Computed values

HSE06 predicts that C incorporated on the O sublattice adjacent to an interstitial Li atom in beta-gallia (charge 0, spin 1/2, on the O site with 4 Ga at a mean 2.01 Å, about C1 symmetry, nucleus: O with 4 Ga at 1.87 to 2.12 Å, 3.09 Å from the atom with the most spin) (remark: this charge is never the stable one) has a ¹⁷O isotropic hyperfine coupling constant of -18.3 MHz, an axial component of the ¹⁷O hyperfine tensor, (A∥ − A$_{iso}$)/2 of -6.44 MHz, a ¹⁷O quadrupolar coupling constant C$_Q$ of -2.40 MHz, a η of 0.09, a local spin population from Voronoi analysis of 0.039 electrons and a PAW-sphere s spin population of the atom of 0.002 electrons.